{"formula": "hexagonal Mg3BN3", "xc": "the study of doping limits (r2SCAN, against HSE06's band edges)", "n-type doping limit below the CBM [eV]": -0.96, "p-type Fermi level limit above Ev [eV]": 0.67, "lower of the n-type and p-type doping limits [eV]": -0.96}
{"formula": "Sn2RuY", "sg": "Cmcm", "xc": "r²SCAN", "volumetric mass density [g/cm³]": 8.19, "decomposition energy (negative if stable) [meV per atom]": -21, "E_coh [eV per atom]": 4.77, "N(EF) [per eV per atom]": 0.38}
{"formula": "(100)-oriented CrNi4Li3O8 surface", "sg": "C2/m", "xc": "r²SCAN", "specific surface energy [J/m^2]": 0.91}
{"formula": "Y3O4Cl", "sg": "Cmcm", "xc": "an optimally tuned hybrid with spin-orbit coupling", "theoretical E_gap [eV]": 6.68}
{"formula": "NbCoSr4O8", "sg": "Cmmm", "xc": "r2SCAN+rVV10", "magnetic moment [μB/atom]": 0.00}
{"formula": "Bi3LuO6", "sg": "R-3", "xc": "DD-RSH-CAM with spin-orbit coupling", "theoretical DD-RSH-CAM direct–fundamental gap difference Eg,dir − Eg [eV]": 0.13}
{"formula": "Ta4CaO11", "sg": "P6322", "case": "vanadium substitutional on Ta", "xc": "r2SCAN, against HSE06's band edges", "position of the defect's donor level below E_CBM [eV]": 3.79, "acceptor transition level relative to the valence band maximum [eV]": 2.70, "ionisation energy of the defect's deepest level with respect to the closer band edge [eV]": 2.41}
{"formula": "Sc2CuGa3", "sg": "Pmm2", "xc": "r²SCAN", "remark": "71% if the elements aren't told apart", "surface area fraction of the dominant form on the equilibrium crystal shape [%]": 47}
{"formula": "double perovskite TiMgNd2O6", "xc": "HSE06", "remark": "4f levels left out", "theoretical E_gap [eV]": 5.04}
{"formula": "BiHf", "sg": "Cmcm", "xc": "r²SCAN", "magnetic moment [μB/atom]": 0.00}
{"formula": "Hf6CN2", "sg": "P-31m", "case": "(2-1-11) surface", "xc": "PBEsol", "E_vac − EF [eV]": 4.02}
{"formula": "Nb5C4", "sg": "I4/m", "xc": "r²SCAN", "magnetic moment [μB/atom]": 0.00}
{"formula": "Ba2Sn3Sb6", "sg": "Pnma", "xc": "HSE06", "theoretical minimum direct band gap [eV]": 0.35}
{"formula": "rock-salt MgS", "sg": "Fm-3m", "case": "Ag on Mg's site", "xc": "the study of a defect (r2SCAN, along one configuration coordinate)", "full width at half maximum of the defect emission at room temperature [eV]": 0.45, "total Huang-Rhys (HR) factor of the defect centre": 16.3}
{"formula": "NiBi2O6", "sg": "P42/mnm", "xc": "r2SCAN+U", "electron effective mass in the lightest direction [m₀]": 0.34, "maximum directional electron effective mass [m₀]": 0.54, "energy of the next band above the CBM at the same k-point, relative to the CBM [eV]": 2.02, "minimum CB to CB+1 separation ΔE_min around the CBM [eV]": 1.79, "energy separation between the CBM and the opposite-spin conduction band edge [eV]": 0.00, "lowest hole effective mass in any crystal direction [m₀]": 5.13}
{"formula": "NiAg7Sb8S8", "sg": "P1", "xc": "r2SCAN+rVV10", "theoretical E_gap [eV]": 0.13}